DFT results

[SCAN] AlCs2H5 (P4/mmm, no. 123): E_f = -0.33 eV per atom
[PBEsol+D3] AuSbSn (F-43m, no. 216): E_f = -0.02 eV per atom
[PBEsol] ordered In0.5Ga0.5Y2N3 (Cm, no. 8): E_f = -1.12 eV per atom
[PBEsol] stannite Ag2SnTe4Zn: E_f = -0.15 eV per atom
[SevenNet-0 (machine-learned potential)] gamma-As2Rh2Sr: E_f = -0.81 eV per atom
[PBEsol] I6MgRbSb (P312, no. 149): E_f = -1.03 eV per atom
[r²SCAN] AlCoPtTi (F-43m, no. 216) (remark: not the ground state): E_f = -0.89 eV per atom
[vdW-DF-cx] H2AlCoO4 (Cm): E_f = -1.81 eV per atom
[r2SCAN-L] B4N3P (P3m1, no. 156): E_f = -0.62 eV per atom
[PBEsol] AgI4InRb2 (P2/m, no. 10): E_f = -0.98 eV per atom
[PBEsol] ordered Cd0.8Mg0.2Se0.2Te0.8 (R3m, no. 160): E_f = -0.50 eV per atom
[r2SCAN+rVV10] O6PbSnTi2 (P4mm, no. 99): E_f = -2.56 eV per atom
[PBEsol] PbSnS2 (P4/mmm): E_f = -0.50 eV per atom
[LDA] ordered W0.5Mo0.5Ge0.5Si1.5 (Amm2, no. 38): E_f = -0.40 eV per atom
[r²SCAN] Ga2Se2Te (Immm, no. 71): E_f = -0.33 eV per atom
[HSE06] Al2NiRh (I-4m2, no. 119): E_f = -0.82 eV per atom